Li2CaLa3Co3Cu3 (C2, monoclinic)
functional: r2SCAN
N(E) within ~0.4 eV of EF: 0.619 states/eV per atom
maximum phonon frequency at Γ (simulation cell): 311.4 cm⁻¹

IrGe (Pnma, orthorhombic)
functional: HISS
N(E) within ~0.4 eV of EF: 0.369 states/eV per atom

ordered Cu2Al0.5Ga0.5S3 (Cm, monoclinic)
functional: HSE06
N(E) within ~0.4 eV of EF: 0.393 states/eV per atom
mixing energy relative to Cu2AlS3 and Cu2GaS3 in the Imm2 structure: 0.648 meV/atom

MoWN (Pmmn, orthorhombic)
functional: MS-B86bl
N(E) within ~0.4 eV of EF: 0.351 states/eV per atom
mixing energy relative to Mo2N and W2N in the Pmmn structure: 15.45 meV/atom